Calculated properties

Crystal	Space group	Method	Formation energy per atom [eV/atom]	experiment
Li2MgSn2	I4/mmm	GGA-PBE	-0.25	-
kyawthuite (BiSbO4)	-	r²SCAN+D4	-1.58	-
ScGaS3	Pmn21	r²SCAN	-1.50	-
rocksalt LuN	-	r²SCAN	-2.07	formation enthalpy -1.76 eV/atom (rock salt)
Sc2ZrC2	R-3m, no. 166	r²SCAN	-0.74	-
Na2LiGa3Te6	Fdd2, no. 43	r²SCAN+rVV10	-0.68	-
AlHTe2	Pm, no. 6	r²SCAN+D4	-0.25	-
Li2ZnGeO4	I-4m2, no. 119	r²SCAN	-1.91	-
Cs4Ta3SbF24	R-3, no. 148	r²SCAN	-3.33	-
MgCd(CO3)2	P-1	r²SCAN	-1.85	-
CuIn5S8	F-43m	r²SCAN+rVV10	-0.75	-
LuMgCd2	Fm-3m, no. 225	r²SCAN	-0.28	-
Ba2SrSi	Pnma, no. 62	r²SCAN	-0.27	-
ZrV2H6	I4/mmm	r²SCAN	-0.39	-
BaPd3As2	P6/mmm, no. 191	r²SCAN	-0.64	-
Mg2W3O8	P63mc, no. 186	r²SCAN	-2.42	-
Be3WN4	I-42m, no. 121	r²SCAN	-0.96	-
Sb(OH)2Br	Fmm2, no. 42	optB86b-vdW	-0.88	-
BaCdSnAs2	Cmc21, no. 36	r²SCAN+rVV10	-0.65	-
Zr2SnSb3	Pmc21, no. 26	r²SCAN+rVV10	-0.64	-
NaTiSb	P4/nmm, no. 129	GGA-PBE	-0.37	-
tetrarooseveltite (BiAsO4)	-	r²SCAN+D4	-1.49	BiAsO4 (phase not stated): formation enthalpy -795.21 kJ/mol, or -1.3736 eV/atom (298.15 K)
LiCuSe	Pca21, no. 29	r²SCAN	-0.71	-
LiMoBeB3	P3m1, no. 156	r²SCAN	-0.17	-